DFT results

ωB97M-V/C-PCM//B3LYP-D4 run on the aqueous cleavage of the Si-Si bond of SiH3-SiH3 (a cluster model of silicon) by water (helped by H3PO4), 3 further explicit waters, etchant at 1 mol/L, direct path with no adduct (remark: this method missed its lab check) finished: Gibbs energy change ΔG for forming the prereaction complex from the separated reactants at 25 °C = 34.3 kJ mol⁻¹, free energy of the first transition state (Si–O bond formation, Si–Si bond breaking and hydrogen transfer) with respect to the isolated reactants at 25 °C = 151.4 kJ mol⁻¹, ΔG of the intermediate vs. separated reactants (bond broken, new group bound to the center, 25 °C) = 133.2 kJ mol⁻¹, relative Gibbs energy of TS2 (3 H transfers, 25 °C, separated reactants = 0) = 143.0 kJ mol⁻¹, G_rel of the product complex (25 °C, reference: infinitely separated reactants) = -49.0 kJ mol⁻¹
ωB97M-V/C-PCM//B3LYP-D4 run on cleavage of the Si–O bond in the Sn silicate model cluster Si(OH)3-OSn(OH)3 by aqueous HF in the presence of H3O⁺, associative reaction path, 1 M etchant as a preformed complex, 3 added explicit waters (remark: this method missed its lab check; includes the metal's uptake of water; the metal may hold too few waters; forms with a further bridge, which can be much lower, were left out) finished: Gibbs energy change ΔG for forming the prereaction complex from the separated reactants at 25 °C = -84.0 kJ mol⁻¹, relative Gibbs energy of TS1 (Si-F bond forming and H transfer, 25 °C, separated reactants taken as zero) = -30.8 kJ mol⁻¹, relative free energy ΔG of the adduct IM1 at 25 °C (separated reactants taken as zero) = -45.5 kJ mol⁻¹, relative Gibbs energy of TS2 (2 H transfers, 25 °C, separated reactants = 0) = -37.4 kJ mol⁻¹, G_rel of intermediate 2 (adduct, 25 °C, reference: reactants at infinite separation) = -69.0 kJ mol⁻¹, free energy at 25 °C of the third activated complex (cleavage of the Si-O bond) with the separated reactants taken as zero = -42.1 kJ mol⁻¹
LC-ωPBE-D3(BJ)/SMD//B3LYP-D4 run on rupture of the silicon–oxygen bond of the low-k organosilicate model compound Si(OSiH3)2(CH3)-OSiH3 by the combined action of HF and H3O⁺ in an aqueous medium, reactants plus 3 explicit H2O, preformed etchant complex conc. 1 M, direct non-adduct route (remark: this method missed its lab check) finished: Gibbs energy change ΔG for forming the prereaction complex from the separated reactants at 25 °C = 31.3 kJ mol⁻¹, G(TS) − G(separated reactants) for Si–F bond making, Si–O bond breaking and 3 H transfers at 25 °C = 87.0 kJ mol⁻¹, G_rel of the product complex (25 °C, reference: infinitely separated reactants) = 26.8 kJ mol⁻¹
PBE0-D3(BJ)/SMD//B3LYP-D4 run on Si-N bond breaking by HF(aq) in SiBN modeled as a Si(OH)3-NHBH2 cluster, extra explicit waters: 3, etchant: 1 M, mechanism: associative (remark: this method missed its lab check) finished: Gibbs energy change ΔG for forming the prereaction complex from the separated reactants at 25 °C = 13.0 kJ mol⁻¹, relative Gibbs energy of TS1 (Si-F bond forming and H transfer, 25 °C, separated reactants taken as zero) = 60.4 kJ mol⁻¹, ΔG of the adduct intermediate with respect to the separate reactants at 25 °C = 36.3 kJ mol⁻¹, free-energy change from the separated reactants to the second transition state (Si–N bond scission accompanied by hydrogen transfer) at 25 °C = 69.3 kJ mol⁻¹, G_rel of the product complex (25 °C, reference: infinitely separated reactants) = -44.5 kJ mol⁻¹
PBE0-D3(BJ)/SMD//B3LYP-D4 run on the aqueous oxidation of the Si-H bond of Si(OH)2F-H by peracetic acid, 3 further explicit waters, etchant at 1 mol/L, multistep oxidation (remark: this method missed its lab check) finished: Gibbs energy change ΔG for forming the prereaction complex from the separated reactants at 25 °C = 10.4 kJ mol⁻¹, relative Gibbs energy of TS1 (Si-O bond forming and H transfer, 25 °C, separated reactants taken as zero) = 41.9 kJ mol⁻¹, ΔG of the adduct intermediate with respect to the separate reactants at 25 °C = 39.2 kJ mol⁻¹, ΔG‡ of TS2 measured from the separated reactants at 25 °C (H–O formation with Si–H and O–O scission) = 71.1 kJ mol⁻¹, G_rel of the product complex (25 °C, reference: infinitely separated reactants) = -436.5 kJ mol⁻¹
r2SCAN-D4/SMD//B3LYP-D4 run on H3PO4-assisted hydrolysis of the Si–N bond of Si(OH)2-NH in the Si(OH)2NH(SiH2NH)2 ring (a silicon nitride cluster model) in aqueous solution, extra explicit waters: 3, etchant: 1 M, mechanism: associative (remark: this method missed its lab check) finished: Gibbs energy change ΔG for forming the prereaction complex from the separated reactants at 25 °C = 4.2 kJ mol⁻¹, Gibbs free energy change at 25 °C from the separated reactants to transition state 1 (Si-O bond-forming step) = 37.9 kJ mol⁻¹, relative free energy ΔG of the adduct IM1 at 25 °C (separated reactants taken as zero) = 15.3 kJ mol⁻¹, G_rel of intermediate 2 (adduct, 25 °C, reference: reactants at infinite separation) = 13.0 kJ mol⁻¹, relative Gibbs energy of the third transition state (hydrogen transfer, 25 °C, separated reactants = 0) = 20.1 kJ mol⁻¹, Gibbs energy ΔG at 25 °C of the third intermediate (an adduct) referenced to infinitely separated reactants = 18.9 kJ mol⁻¹
r2SCAN-D4/SMD//B3LYP-D4 run on aqueous Si-Si cleavage reaction between NH3 and the Si(SiH3)2(OH)-SiH3 cluster model of silicon, adduct-free direct pathway, 1 M etchant, 3 added explicit waters (remark: this method missed its lab check) finished: Gibbs energy change ΔG for forming the prereaction complex from the separated reactants at 25 °C = 7.0 kJ mol⁻¹, relative Gibbs free energy of TS1 (Si-N bond making, Si-Si bond breaking, 25 °C, separated reactants = 0) = 123.0 kJ mol⁻¹, ΔG of the intermediate vs. separated reactants (bond broken, new group bound to the center, 25 °C) = 106.6 kJ mol⁻¹, Gibbs free energy of the second transition state (H transfer) relative to the separated reactants at 25 °C = 98.5 kJ mol⁻¹, G_rel of the product complex (25 °C, reference: infinitely separated reactants) = -22.8 kJ mol⁻¹
ωB97M-V/C-PCM//B3LYP-D4 run on H3PO4-induced Si–N bond scission at the Si(OH)2-NH unit of the silicon nitride model ring Si(OH)2NH(SiH2NH)3 in water, extra explicit waters: 3, etchant: 1 M, mechanism: associative (remark: this method missed its lab check) finished: Gibbs energy change ΔG for forming the prereaction complex from the separated reactants at 25 °C = 16.6 kJ mol⁻¹, Gibbs free energy change at 25 °C from the separated reactants to transition state 1 (Si-O bond-forming step) = 37.7 kJ mol⁻¹, ΔG of the adduct intermediate with respect to the separate reactants at 25 °C = 2.4 kJ mol⁻¹, G_rel(TS2) at 25 °C (Si–N bond rupture, isolated reactants = 0) = 18.3 kJ mol⁻¹, G_rel of the product complex (25 °C, reference: infinitely separated reactants) = -41.0 kJ mol⁻¹
ωB97M-V/SMD//B3LYP-D4 run on the aqueous oxidation of the Si-Si bond of SiF-Si at a corner of a ten-atom cage cut from silicon and capped with H, as on a (111) face (a cluster model of silicon) by HO2⁻, 3 further explicit waters, etchant at 1 mol/L, multistep oxidation (remark: this method missed its lab check) finished: Gibbs energy change ΔG for forming the prereaction complex from the separated reactants at 25 °C = 15.7 kJ mol⁻¹, relative Gibbs energy of TS1 (Si-O bond forming and H transfer, 25 °C, separated reactants taken as zero) = 45.0 kJ mol⁻¹, relative free energy ΔG of the adduct IM1 at 25 °C (separated reactants taken as zero) = -12.3 kJ mol⁻¹, ΔG(separated reactants → Int2) at 25 °C, with the bond cleaved and a new substituent on the central atom = 3.5 kJ mol⁻¹, Gibbs energy of the third transition state relative to the separated reactants (Si-O forms, O-O breaks and H transfer, 25 °C) = 47.8 kJ/mol, G_rel of the product complex (25 °C, reference: infinitely separated reactants) = -508.3 kJ mol⁻¹
r2SCAN-D4/SMD//B3LYP-D4 run on Ge–H oxidation in GeH(SiH3)F–H (SiGe model cluster) by HO2⁻(aq), explicit solvation by 3 extra waters, 1 molar etchant, oxidation in more than one elementary step (remark: this method missed its lab check) finished: Gibbs energy change ΔG for forming the prereaction complex from the separated reactants at 25 °C = 17.1 kJ mol⁻¹, ΔG of the adduct intermediate with respect to the separate reactants at 25 °C = -19.0 kJ mol⁻¹, Gibbs free energy change from the separate reactants to transition state 2 (O–H bond formation, Ge–H and O–O bond rupture, H transfer) at 25 °C = 50.6 kJ mol⁻¹, G_rel of the product complex (25 °C, reference: infinitely separated reactants) = -384.3 kJ mol⁻¹
ωB97M-V/SMD//B3LYP-D4 run on Ga-P bond breaking by HCl(aq) in GaP modeled as a GaCl2(H2O)-PH2 cluster, 3 extra explicit H2O, [preassociated etchant] = 1 M, via initial coordination of the entering group to the metal (remark: this method missed its lab check; includes the metal's uptake of water; the metal may hold too few waters) finished: Gibbs energy change ΔG for forming the prereaction complex from the separated reactants at 25 °C = 9.3 kJ mol⁻¹, Gibbs free energy of the first transition state (H transfer) relative to the separated reactants at 25 °C = 39.0 kJ mol⁻¹, Gibbs energy of the first intermediate relative to the separated reactants (with the bond whole and no new group other than water on the metal, 25 °C) = 10.0 kJ/mol, Gibbs energy of the Ga–Cl bond-forming transition state (TS2) at 25 °C measured from the reactants at infinite separation = 22.8 kJ mol⁻¹, relative free energy of the bond-intact second intermediate bearing a new non-aqua ligand on the metal (25 °C, sum of isolated reactants set to zero) = -18.4 kJ mol⁻¹, G_rel of the product complex (25 °C, reference: infinitely separated reactants) = -37.9 kJ mol⁻¹
PBE0-D3(BJ)/SMD//B3LYP-D4 run on aqueous cleavage of the Si-H bond of Si(OSiH3)(SiH3)(OH)-H (a cluster model of silicon with oxygen) by HF2⁻, extra explicit waters: 3, etchant: 1 M, mechanism: associative (remark: this method missed its lab check) finished: Gibbs energy change ΔG for forming the prereaction complex from the separated reactants at 25 °C = 17.3 kJ mol⁻¹, Gibbs free energy change at 25 °C from the separated reactants to transition state 1 (Si-F bond-forming step) = 48.7 kJ mol⁻¹, ΔG of the adduct intermediate with respect to the separate reactants at 25 °C = 30.2 kJ mol⁻¹, free energy of the Si–H cleavage/H-transfer transition state TS2 at 25 °C relative to the reactants at infinite separation = 41.6 kJ mol⁻¹, G_rel of the product complex (25 °C, reference: infinitely separated reactants) = -72.9 kJ mol⁻¹
ωB97M-V/SMD//B3LYP-D4 run on Al–O scission reaction between H3PO4 and a water-solvated aluminum silicate cluster (Al(OH)2(H2O)-OSi(OH)3), 3 additional explicit H₂O, etchant at 1 mol L⁻¹, path starting with binding of the new group at the metal center (remark: this method missed its lab check; includes the metal's uptake of water; the metal may hold too few waters; forms with a further bridge, which can be much lower, were left out) finished: Gibbs energy change ΔG for forming the prereaction complex from the separated reactants at 25 °C = -12.2 kJ mol⁻¹, Gibbs free energy change at 25 °C from the separated reactants to transition state 1 (Al-O bond-forming step) = 6.2 kJ mol⁻¹, Gibbs energy change at 25 °C from the separated reactants to the first intermediate (bond uncleaved, metal bearing a new group other than water) = -2.9 kJ mol⁻¹, relative Gibbs energy of TS2 (2 H transfers, 25 °C, separated reactants = 0) = 1.8 kJ mol⁻¹, relative free energy of the bond-intact second intermediate bearing a new non-aqua ligand on the metal (25 °C, sum of isolated reactants set to zero) = -40.4 kJ mol⁻¹, TS3 Gibbs energy vs. free reactants (2 H transfers, 25 °C) = 1.3 kJ mol⁻¹
r2SCAN-D4/SMD//B3LYP-D4 run on the aqueous cleavage of the Ga-P bond of Ga(OH)2(H2O)-PH2 (a cluster model of GaP) by HF2⁻, 3 further explicit waters, etchant at 1 mol/L, a path on which the metal first binds the new group (remark: this method missed its lab check; includes the metal's uptake of water; the metal may hold too few waters) finished: Gibbs energy change ΔG for forming the prereaction complex from the separated reactants at 25 °C = -20.5 kJ mol⁻¹, relative Gibbs energy of TS1 (Ga-F bond forming and H transfer, 25 °C, separated reactants taken as zero) = 10.6 kJ mol⁻¹, Gibbs energy change at 25 °C from the separated reactants to the first intermediate (bond uncleaved, metal bearing a new group other than water) = -32.1 kJ mol⁻¹, Gibbs free energy of the second transition state (H transfer) relative to the separated reactants at 25 °C = 14.2 kJ mol⁻¹, relative free energy of the bond-intact second intermediate bearing a new non-aqua ligand on the metal (25 °C, sum of isolated reactants set to zero) = -14.9 kJ mol⁻¹, G_rel of the product complex (25 °C, reference: infinitely separated reactants) = -48.4 kJ mol⁻¹
PBE0-D3(BJ)/SMD//B3LYP-D4 run on aqueous cleavage of the Si-O bond of Si(OH)2-O in the ring Si(OH)2O(SiH2O)4 (a cluster model of SiO2) by acid hydrolysis with H3O⁺, extra explicit waters: 3, etchant: 1 M, mechanism: associative (remark: this method missed its lab check; probably too high, as the hydronium must stay beside the bond) finished: Gibbs energy change ΔG for forming the prereaction complex from the separated reactants at 25 °C = 21.7 kJ mol⁻¹, Gibbs free energy change at 25 °C from the separated reactants to transition state 1 (Si-O bond-forming step) = 75.3 kJ mol⁻¹, relative free energy ΔG of the adduct IM1 at 25 °C (separated reactants taken as zero) = 76.9 kJ mol⁻¹, Gibbs free energy of the second transition state (H transfer) relative to the separated reactants at 25 °C = 86.3 kJ mol⁻¹, G_rel of intermediate 2 (adduct, 25 °C, reference: reactants at infinite separation) = 85.1 kJ mol⁻¹, free-energy change from the separated reactants to the third transition state at 25 °C (breaking of the Si-O bond and transfer of 2 H) = 83.9 kJ mol⁻¹
r2SCAN-D4/SMD//B3LYP-D4 run on the aqueous cleavage of the Zn-O bond of Zn(OH)(H2O)2-OGa(OH)2(H2O) (a cluster model of an oxide of In, Ga, Zn or Sn, such as IGZO or ITO) by HF with H3O⁺, 3 further explicit waters, etchant at 1 mol/L, its parts already together, a path on which the metal first binds the new group (remark: this method missed its lab check; includes the metal's uptake of water; the metal may hold too few waters; forms with a further bridge, which can be much lower, were left out) finished: Gibbs energy change ΔG for forming the prereaction complex from the separated reactants at 25 °C = -70.6 kJ mol⁻¹, Gibbs free energy change at 25 °C from the separated reactants to transition state 1 (Zn-F bond-forming step) = -46.7 kJ mol⁻¹, intermediate free energy referenced to the free reactants (bond not yet broken, entering group other than water bonded to the metal, 25 °C) = -71.2 kJ mol⁻¹, G_rel(TS2) at 25 °C (Zn–O bond rupture, isolated reactants = 0) = -56.3 kJ mol⁻¹, G_rel of the product complex (25 °C, reference: infinitely separated reactants) = -66.5 kJ mol⁻¹
ωB97M-V/C-PCM//B3LYP-D4 run on aqueous cleavage of the Si-Si bond of Si(NH2)3-SiH3 (a cluster model of silicon-rich nitride) by HF, extra explicit waters: 3, etchant: 1 M, mechanism: associative (remark: this method missed its lab check) finished: Gibbs energy change ΔG for forming the prereaction complex from the separated reactants at 25 °C = 14.8 kJ mol⁻¹, Gibbs free energy change at 25 °C from the separated reactants to transition state 1 (Si-O bond-forming step) = 30.6 kJ mol⁻¹, relative free energy ΔG of the adduct IM1 at 25 °C (separated reactants taken as zero) = 1.7 kJ mol⁻¹, relative Gibbs energy of TS2 (2 H transfers, 25 °C, separated reactants = 0) = 27.7 kJ mol⁻¹, G_rel of intermediate 2 (adduct, 25 °C, reference: reactants at infinite separation) = -0.8 kJ mol⁻¹, TS3 Gibbs energy vs. free reactants (2 H transfers, 25 °C) = 10.9 kJ mol⁻¹
LC-ωPBE-D3(BJ)/SMD//B3LYP-D4 run on acid hydrolysis of the Si–C bond in Si(OH)3-CH2CH2SiH3 (a cluster model of SiC or SiCO) by H3O⁺ in aqueous solution, explicit solvation by 3 extra waters, 1 molar etchant, dissociative channel (remark: this method missed its lab check; probably too high, as the hydronium must stay beside the bond) finished: Gibbs energy change ΔG for forming the prereaction complex from the separated reactants at 25 °C = 27.8 kJ mol⁻¹, Gibbs energy of the first transition state relative to the separated reactants (Si-C breaks and 2 H transfers, 25 °C) = 186.2 kJ/mol, G_rel of the intermediate (bond cleaved without replacement, T = 25 °C, isolated reactants as zero) = 113.7 kJ mol⁻¹, G_rel of the product complex (25 °C, reference: infinitely separated reactants) = -54.1 kJ mol⁻¹
ωB97M-V/SMD//B3LYP-D4 run on Si(OSiH3)3–OH + H2O (aqueous Si–O cleavage assisted by H3PO4, SiO2 cluster model), extra explicit waters: 3, etchant: 1 M, mechanism: associative (remark: this method missed its lab check) finished: Gibbs energy change ΔG for forming the prereaction complex from the separated reactants at 25 °C = 15.9 kJ mol⁻¹, ΔG(separated reactants → TS1) for Si-O formation with 2 H transfers at 25 °C = 79.3 kJ mol⁻¹, ΔG of the adduct intermediate with respect to the separate reactants at 25 °C = 67.1 kJ mol⁻¹, G_rel(TS2) at 25 °C (Si–O bond rupture, isolated reactants = 0) = 68.6 kJ mol⁻¹, G_rel of the product complex (25 °C, reference: infinitely separated reactants) = 22.5 kJ mol⁻¹
PBE0-D3(BJ)/SMD//B3LYP-D4 run on Si-Si bond cleavage in SiH(OSiH3)2-SiH3 (a cluster model of the native oxide on silicon) by HF2⁻ in aqueous solution, extra explicit waters: 3, etchant: 1 M, mechanism: associative (remark: this method missed its lab check) finished: Gibbs energy change ΔG for forming the prereaction complex from the separated reactants at 25 °C = 39.9 kJ mol⁻¹, relative free energy ΔG of the adduct IM1 at 25 °C (separated reactants taken as zero) = 38.7 kJ mol⁻¹, ΔG(separated reactants → Int2) at 25 °C, with the bond cleaved and a new substituent on the central atom = 54.6 kJ mol⁻¹, TS3 Gibbs energy vs. free reactants (2 H transfers, 25 °C) = 61.0 kJ mol⁻¹, G_rel of the product complex (25 °C, reference: infinitely separated reactants) = -90.3 kJ mol⁻¹
ωB97M-V/C-PCM//B3LYP-D4 run on cleavage of the Si–O bond in the Al silicate model cluster Si(OH)3-OAl(OH)2(H2O) by aqueous HF2⁻, extra explicit waters: 3, etchant: 1 M, mechanism: associative (remark: this method missed its lab check; includes the metal's uptake of water; the metal may hold too few waters; forms with a further bridge, which can be much lower, were left out) finished: Gibbs energy change ΔG for forming the prereaction complex from the separated reactants at 25 °C = -15.7 kJ mol⁻¹, relative Gibbs energy of TS1 (Si-F bond forming and H transfer, 25 °C, separated reactants taken as zero) = 34.0 kJ mol⁻¹, relative free energy ΔG of the adduct IM1 at 25 °C (separated reactants taken as zero) = 23.2 kJ mol⁻¹, relative Gibbs energy of TS2 (3 H transfers, 25 °C, separated reactants = 0) = 33.0 kJ mol⁻¹, G_rel of intermediate 2 (adduct, 25 °C, reference: reactants at infinite separation) = -6.6 kJ mol⁻¹, free energy at 25 °C of the third activated complex (cleavage of the Si-O bond) with the separated reactants taken as zero = 9.6 kJ mol⁻¹
LC-ωPBE-D3(BJ)/SMD//B3LYP-D4 run on breaking in water of the silicon–oxygen bond of Si(OSiH3)(OH)2-OSiH3, a cluster mimicking SiO2, by NH2OH binding through its own oxygen, extra explicit waters: 3, etchant: 1 M, mechanism: associative (remark: this method missed its lab check) finished: Gibbs energy change ΔG for forming the prereaction complex from the separated reactants at 25 °C = 21.7 kJ mol⁻¹, Gibbs free energy change at 25 °C from the separated reactants to transition state 1 (Si-O bond-forming step) = 46.2 kJ mol⁻¹, ΔG of the adduct intermediate with respect to the separate reactants at 25 °C = 38.3 kJ mol⁻¹, G_rel(TS2) at 25 °C (Si–O bond rupture, isolated reactants = 0) = 90.4 kJ mol⁻¹, G_rel of the product complex (25 °C, reference: infinitely separated reactants) = 44.1 kJ mol⁻¹
ωB97M-V/SMD//B3LYP-D4 run on Sn-O hydrolysis step in acidic wet etching of SnO2 (modeled by the Sn(OH)3-OSn(OH)3 cluster) with aqueous H3O⁺, 1 further explicit water, etchant at 1 mol/L, hydrolysis (remark: this method missed its lab check; includes the metal's uptake of water; the metal may hold too few waters; with so few waters the separated reactants lie too high, so the etchant seems too reactive; forms with a further bridge, which can be much lower, were left out) finished: Gibbs energy change ΔG for forming the prereaction complex from the separated reactants at 25 °C = -48.8 kJ mol⁻¹, Gibbs free energy of activation for Sn–O bond cleavage at 25 °C relative to the separated reactants = -14.0 kJ mol⁻¹, G_rel of the product complex (25 °C, reference: infinitely separated reactants) = -15.5 kJ mol⁻¹
ωB97M-V/C-PCM//B3LYP-D4 run on the aqueous cleavage of the Hf-O bond of Hf(OH)3-OHf(OH)3 (a cluster model of HfO2) by HO2⁻ (keeping its O-O bond), 3 further explicit waters, etchant at 1 mol/L, a path on which the metal first binds the new group (remark: this method missed its lab check; includes the metal's uptake of water; the metal may hold too few waters; forms with a further bridge, which can be much lower, were left out) finished: Gibbs energy change ΔG for forming the prereaction complex from the separated reactants at 25 °C = -168.9 kJ mol⁻¹, Gibbs energy change at 25 °C from the separated reactants to the first intermediate (bond uncleaved, metal bearing a new group other than water) = -209.3 kJ mol⁻¹, relative free energy of the bond-intact second intermediate bearing a new non-aqua ligand on the metal (25 °C, sum of isolated reactants set to zero) = -205.8 kJ mol⁻¹, free energy at 25 °C of the third activated complex (cleavage of the Hf-O bond) with the separated reactants taken as zero = -142.2 kJ mol⁻¹, G_rel of the product complex (25 °C, reference: infinitely separated reactants) = -153.8 kJ mol⁻¹
r2SCAN-D4/SMD//B3LYP-D4 run on wet chemical oxidation of the Si-Si bond in silicon (cluster model SiH(SiH3)2-SiH3) by aqueous ClO⁻, oxidation by a one-step mechanism, 1 mol dm⁻³ etchant, 3 explicit water molecules added (remark: this method missed its lab check) finished: Gibbs energy change ΔG for forming the prereaction complex from the separated reactants at 25 °C = 37.8 kJ mol⁻¹, Gibbs energy of the transition state relative to the separated reactants (2 Si-O bonds form, Si-Si breaks and O-Cl breaks, 25 °C) = 31.4 kJ/mol, G_rel of the product complex (25 °C, reference: infinitely separated reactants) = -424.5 kJ mol⁻¹
LC-ωPBE-D3(BJ)/SMD//B3LYP-D4 run on wet chemical oxidation of the In-As bond in InAs (cluster model InCl2(H2O)-AsH2) by aqueous H2O2, explicit solvation by 3 extra waters, 1 molar etchant, oxidation in more than one elementary step (remark: this method missed its lab check; includes the metal's uptake of water; the metal may hold too few waters) finished: Gibbs energy change ΔG for forming the prereaction complex from the separated reactants at 25 °C = 14.2 kJ mol⁻¹, Gibbs energy of the first transition state relative to the separated reactants (As-O forms, O-O breaks and 3 H transfers, 25 °C) = 130.6 kJ/mol, Gibbs energy of the intermediate relative to the separated reactants (with the bond whole and no new group other than water on the metal after the oxidant has split, 25 °C) = -268.0 kJ/mol, G_rel of the product complex (25 °C, reference: infinitely separated reactants) = -272.5 kJ mol⁻¹
ωB97M-V/SMD//B3LYP-D4 run on oxidation of the Si-Si bond in the silicon cluster model Si(SiH3)2(OH)-SiH3 by H2SO5 in aqueous solution, 3 extra explicit H2O, preassociated etchant at 1 mol/L, multistep oxidation (remark: this method missed its lab check) finished: Gibbs energy change ΔG for forming the prereaction complex from the separated reactants at 25 °C = 16.0 kJ mol⁻¹, relative Gibbs energy of TS1 (Si-O bond forming and H transfer, 25 °C, separated reactants taken as zero) = 79.8 kJ mol⁻¹, ΔG of the adduct intermediate with respect to the separate reactants at 25 °C = 78.0 kJ mol⁻¹, second transition-state free energy at 25 °C for silicon–oxygen bond formation with hydrogen transfer and cleavage of the Si–Si and O–O bonds, referenced to infinitely separated reactants = 92.2 kJ mol⁻¹, G_rel of the product complex (25 °C, reference: infinitely separated reactants) = -507.9 kJ mol⁻¹
r2SCAN-D4/SMD//B3LYP-D4 run on aqueous cleavage of the Sn-O bond of Sn(CH3)(OH)2-OSn(OH)2CH3 (a cluster model of a tin-oxo resist) by H2PO4⁻, 3 additional explicit H₂O, etchant at 1 mol L⁻¹, path starting with binding of the new group at the metal center (remark: this method missed its lab check; includes the metal's uptake of water; the metal may hold too few waters; forms with a further bridge, which can be much lower, were left out) finished: Gibbs energy change ΔG for forming the prereaction complex from the separated reactants at 25 °C = -24.7 kJ mol⁻¹, Gibbs energy change at 25 °C from the separated reactants to the first intermediate (bond uncleaved, metal bearing a new group other than water) = -55.1 kJ mol⁻¹, relative free energy of the bond-intact second intermediate bearing a new non-aqua ligand on the metal (25 °C, sum of isolated reactants set to zero) = -41.7 kJ mol⁻¹, free energy at 25 °C of the third activated complex (cleavage of the Sn-O bond) with the separated reactants taken as zero = -12.1 kJ mol⁻¹, G_rel of the product complex (25 °C, reference: infinitely separated reactants) = -17.4 kJ mol⁻¹
ωB97M-V/C-PCM//B3LYP-D4 run on the aqueous cleavage of the Si-H bond of Si(SiH3)(PH2)(OH)-H (a cluster model of silicon with phosphorus) by water, 3 further explicit waters, in pure water, associative path (remark: this method missed its lab check) finished: Gibbs energy change ΔG for forming the prereaction complex from the separated reactants at 25 °C = 13.6 kJ mol⁻¹, ΔG of the adduct intermediate with respect to the separate reactants at 25 °C = 91.3 kJ mol⁻¹, free energy of the Si–H cleavage/H-transfer transition state TS2 at 25 °C relative to the reactants at infinite separation = 107.0 kJ mol⁻¹, G_rel of the product complex (25 °C, reference: infinitely separated reactants) = -65.0 kJ mol⁻¹
ωB97M-V/SMD//B3LYP-D4 run on Si-N bond breaking by OH⁻(aq) in SiCN modeled as a Si(CH3)(OH)2-NHSiH3 cluster, extra explicit waters: 3, etchant: 1 M, mechanism: associative (remark: this method missed its lab check) finished: Gibbs energy change ΔG for forming the prereaction complex from the separated reactants at 25 °C = 8.2 kJ mol⁻¹, Gibbs free energy change at 25 °C from the separated reactants to transition state 1 (Si-O bond-forming step) = 52.9 kJ mol⁻¹, ΔG of the adduct intermediate with respect to the separate reactants at 25 °C = 36.8 kJ mol⁻¹, free-energy change from the separated reactants to the second transition state (Si–N bond scission accompanied by hydrogen transfer) at 25 °C = 67.7 kJ mol⁻¹, G_rel of the product complex (25 °C, reference: infinitely separated reactants) = -34.0 kJ mol⁻¹
ωB97M-V/SMD//B3LYP-D4 run on attack by two HF(aq) on the SiN_x model cluster Si(NH2)3-NHSiH3 with rupture of the Si–N bond, associative reaction path, 1 M etchant as a preformed complex, 3 added explicit waters (remark: this method missed its lab check) finished: Gibbs energy change ΔG for forming the prereaction complex from the separated reactants at 25 °C = -11.8 kJ mol⁻¹, Gibbs free energy change at 25 °C from the separated reactants to transition state 1 (Si-F bond-forming step) = 6.2 kJ mol⁻¹, relative free energy ΔG of the adduct IM1 at 25 °C (separated reactants taken as zero) = -50.6 kJ mol⁻¹, relative Gibbs energy of TS2 (2 H transfers, 25 °C, separated reactants = 0) = -42.8 kJ mol⁻¹, G_rel of intermediate 2 (adduct, 25 °C, reference: reactants at infinite separation) = -80.4 kJ mol⁻¹, Gibbs free energy of TS3 (Si-F bond formation) relative to the separated reactants at 25 °C = -59.1 kJ mol⁻¹
LC-ωPBE-D3(BJ)/SMD//B3LYP-D4 run on Si-O bond breaking by HCl(aq) in SiO2 modeled as a SiF3-OSi(OH)3 cluster, associative reaction path, 1 M etchant as a preformed complex, 3 added explicit waters (remark: this method missed its lab check) finished: Gibbs energy change ΔG for forming the prereaction complex from the separated reactants at 25 °C = 17.4 kJ mol⁻¹, Gibbs energy of the first transition state relative to the separated reactants (Si-Cl forms and Si-O forms, 25 °C) = 74.0 kJ/mol, relative free energy ΔG of the adduct IM1 at 25 °C (separated reactants taken as zero) = 47.7 kJ mol⁻¹, G_rel of intermediate 2 (adduct, 25 °C, reference: reactants at infinite separation) = 45.3 kJ mol⁻¹, free energy at 25 °C of the third activated complex (cleavage of the Si-O bond) with the separated reactants taken as zero = 67.8 kJ mol⁻¹, G_rel of the product complex (25 °C, reference: infinitely separated reactants) = 54.3 kJ mol⁻¹